[HSE06 on r2SCAN geometries] amorphous InGaZnO_x (In/Ga/Zn molar ratio 5/1/3), In atom (with a share of the trapped electrons; neighbours O at 2.14, 2.18 and 2.20 Å; nearest metal In at 2.84 Å; 4.04 Å from the defect) at interstitial H (charge -1; as a hydroxyl; nearest metals Zn at 2.5 Å, Zn at 2.6 Å, Zn at 2.6 Å, In at 2.9 Å and In at 2.9 Å) (remark: such values missed their lab check, which had only other elements; a learned potential made the glass; metals trap two of the electrons, and in HSE06 such forms are almost never as stable as charge +1; includes a lasting rearrangement of the glass): C_Q(¹¹⁵In) = 335 MHz, electric field gradient asymmetry parameter = 0.55
[LAK on r2SCAN geometries] amorphous InGaZnO_x (In/Ga/Zn molar ratio 1/4/1), In atom (bonded to 6 O; 3.97 Å from the defect) at an O vacancy holding two H (charge +2; as one H on metal and a hydroxyl; the missing O was bonded to 3 Ga; nearest metals Ga at 1.8 Å, Ga at 2.4 Å, Ga at 2.8 Å, Ga at 2.9 Å and Ga at 3.1 Å) (remark: such values missed their lab check, which had only other elements; a learned potential made the glass): C_Q(¹¹⁵In) = 178 MHz
[DFT (r2SCAN)] amorphous InGaZnO4 of low density (4.75 g/cm³), In atom (neighbours O at 2.09, 2.18, 2.21, 2.29 and 2.29 Å; nearest metal Ga at 2.96 Å; 1.85 Å from the defect) at an O vacancy (charge +2; the missing O was bonded to 2 In and 1 Ga; nearest metals In at 1.9 Å, In at 2.5 Å, Ga at 2.7 Å, Ga at 3.4 Å and In at 3.8 Å) (remark: such values missed their lab check, which had only other elements; a learned potential made the glass): C_Q(¹¹⁵In) = -252 MHz, electric field gradient asymmetry parameter = 0.39
[HSE06 on r2SCAN geometries] amorphous ternary oxide containing indium and zinc in a mole ratio of 5 to 1, In atom (bonded to 5 O; 3.30 Å from the defect) at an O vacancy holding two H (charge +2; as one H on metal and a hydroxyl; the missing O was bonded to 3 In; nearest metals In at 2.1 Å, In at 2.1 Å, In at 2.3 Å, In at 3.4 Å and In at 3.6 Å) (remark: such values missed their lab check, which had only other elements; a learned potential made the glass; includes a lasting rearrangement of the glass): C_Q(¹¹⁵In) = 374 MHz